crystal & space group & method & result \\
\hline
MoRhSi & Pnma, orthorhombic & r²SCAN & shortest Rh–Si bond length 2.35 Å; shortest Mo–Si bond length 2.55 Å \\
Zr2Rh3Ge & P63/mmc, hexagonal & r²SCAN & plasma frequency ωp 3.35 eV; rms band velocity at the Fermi level 3.47 ×10⁵ m/s; ρ0 × λ 16.3 ×10⁻¹⁶ Ω m²; ωp,min 2.75 eV; ωp,max 4.32 eV; electrical resistivity times electron mean free path (ρ·λ) for transport along the best axis 10.3 ×10⁻¹⁶ Ω m² \\
C8H15Cl3N2O4 & P21 & r2SCAN+rVV10 & electron effective mass 12.00 m_e \\
La6N3SeS2 & C2/m, monoclinic & r²SCAN & plasma frequency ωp 3.39 eV; rms band velocity at the Fermi level 4.86 ×10⁵ m/s; ρ0 × λ 21.9 ×10⁻¹⁶ Ω m²; ωp,min 3.05 eV; ωp,max 3.59 eV; electrical resistivity times electron mean free path (ρ·λ) for transport along the best axis 20.3 ×10⁻¹⁶ Ω m² \\
AcNiRuO6 & P312, trigonal & r2SCAN+U & average volume per atom 13.2 Å3/atom \\
C8H8Cl2CuN4O8 & C2/c & HSE06 & theoretical bandgap 3.88 eV \\
FeSbS & P21/c & r²SCAN & valence-band separation Ev1 − Ev2 0.00 eV \\
Zr4Ir12B15 & P-1 & r²SCAN & average Bader charge of Zr 1.89 e; average Bader charge of Ir -0.67 e; average Bader charge of B 0.03 e \\